DFT results

## gas-phase protolysis Ni(dmap)2 + N2H4 → Ni(NH2NH)(dmap) + Hdmap, Hdmap: 1-dimethylamino-2-propanol, dmap: 1-dimethylamino-2-propoxide
r2SCAN-D4//ωB97X-D3(BJ) results
remark: the same calculation in ωB97M-V missed its lab check on activation energies; the saddle lies below the separated products; spin-contaminated; part of the path wasn't followed, so the barrier may be higher
activation enthalpy at 298 K (from separated reactants, singlet path): 54.7 kJ/mol

## gas-phase proton-transfer reaction Rh(CH2CHCH2)3 + HBr → Rh(CH2CHCH2)2Br + CH3CHCH2
PBE0-D3(BJ)//ωB97X-D3(BJ) results
remark: the same calculation in ωB97M-V missed its lab check on activation energies
activation enthalpy at 298 K (from separated reactants, singlet path): 8.3 kJ/mol

## Hf(N(CH3)2)3(SiCl3) + HN(CH3)2 product channel of the gas-phase Hf(N(CH3)2)4 + SiHCl3 reaction
r2SCAN-D4//ωB97X-D3(BJ) results
remark: not checked against measurements; the saddle lies below the separated products
activation enthalpy at 298 K (from separated reactants, singlet path): 32.3 kJ/mol

## gas-phase proton-transfer reaction Pt(CH3O)(CH3)(CO)2 + CH3OH → Pt(CH3O)2(CO)2 + CH4
PBE0-D3(BJ)//ωB97X-D3(BJ) results
remark: the same calculation in ωB97M-V missed its lab check on activation energies
activation enthalpy at 298 K (from separated reactants, singlet path): 179.2 kJ/mol

## gas-phase proton-transfer reaction WO2Cl2 + HBr → WO2BrCl + HCl
r2SCAN-D4//ωB97X-D3(BJ) results
remark: the same calculation in ωB97M-V missed its lab check on activation energies
activation enthalpy at 298 K (from separated reactants, singlet path): 37.2 kJ/mol

## oxidative addition Ru(C6H6)(g) + HF(g) → RuH(C6H6)F(g)
r2SCAN-D4//ωB97X-D3(BJ) (ωB97X-V for some structures) results
remark: the same calculation in ωB97M-V missed its lab check on activation energies
activation enthalpy at 298 K (from separated reactants, triplet path): -6.9 kJ/mol

## gas-phase protolysis Rh(EtCp)(cod) + N2H4 → Rh(NH2NH)(cod) + EtCpH, EtCpH: 1-ethylcyclopentadiene, cod: 1,5-cyclooctadiene
PW6B95-D3(BJ)//ωB97X-D3(BJ) results
remark: the same calculation in ωB97M-V missed its lab check on activation energies; the saddle lies below the separated products
activation enthalpy at 298 K (from separated reactants, singlet path): 129.9 kJ/mol

## gas-phase abstraction Mo(PhMe)2 + OH → Mo(cyclo[C(CH2)CHCHCHCHCH])(PhMe) + H2O
r2SCAN-D4//ωB97X-D3(BJ) results
remark: the same calculation in ωB97M-V missed its lab check on activation energies
activation enthalpy at 298 K (from separated reactants, doublet path): -116.1 kJ/mol

## gas-phase proton-transfer reaction WBr4F + HF → WBr3F2 + HBr
PBE0-D3(BJ)//ωB97X-D3(BJ) results
remark: the same calculation in ωB97M-V missed its lab check on activation energies; strong spin-orbit coupling is left out
activation enthalpy at 298 K (from separated reactants, doublet path): 8.8 kJ/mol

## gas-phase proton-transfer reaction SiH(CH3)3 + H2 → SiH2(CH3)2 + CH4
PBE0-D3(BJ)//ωB97X-D3(BJ) results
remark: the same calculation in ωB97M-V missed its lab check on activation energies
activation enthalpy at 298 K (from separated reactants, singlet path): 275.2 kJ/mol

## gas-phase proton-transfer reaction Ga(CH3)2F + HF → Ga(CH3)F2 + CH4
PW6B95-D3(BJ)//ωB97X-D3(BJ) results
remark: the same calculation in ωB97M-V missed its lab check on activation energies
activation enthalpy at 298 K (from separated reactants, singlet path): 28.1 kJ/mol

## bimolecular gas-phase exchange GeCl4 + GeH4 → GeHCl3 + GeH3Cl
r2SCAN-D4//ωB97X-D3(BJ) results
remark: not checked against measurements
activation enthalpy at 298 K (from separated reactants, singlet path): 168.2 kJ/mol

## gas-phase proton-transfer reaction Al(CH3)ClI + HI → AlClI2 + CH4
r2SCAN-D4//ωB97X-D3(BJ) results
remark: the same calculation in ωB97M-V missed its lab check on activation energies
activation enthalpy at 298 K (from separated reactants, singlet path): 3.0 kJ/mol

## Nb(N(CH3)2)5 + Al(CH3)3 → Nb(N(CH3)2)4(CH3) + Al(N(CH3)2)(CH3)2 (gas phase)
PBE0-D3(BJ)//ωB97X-D3(BJ) results
remark: not checked against measurements; the saddle lies below the separated products
activation enthalpy at 298 K (from separated reactants, singlet path): -20.6 kJ/mol

## gas-phase abstraction Ta((CH3)3CN)(N(CH3)2)3 + CH3 → Ta((CH3)3CN)(CH3NCH2)(N(CH3)2)2 + CH4
ωB97M-V//ωB97X-D3(BJ) results
remark: this method missed its lab check on activation energies
activation enthalpy at 298 K (from separated reactants, doublet path): 34.5 kJ/mol

## gas-phase abstraction from BBr3 by GeH3 to form BBr2 and GeH3Br
ωB97M-V//ωB97X-D3(BJ) results
remark: this method missed its lab check on activation energies; the saddle lies below the separated products
activation enthalpy at 298 K (from separated reactants, doublet path): 71.8 kJ/mol